Computed values

Pd2CuSn4 in C2/m
functional: DFT-r2SCAN
mean Cu-site bond distance (CN = 8): 2.709 Å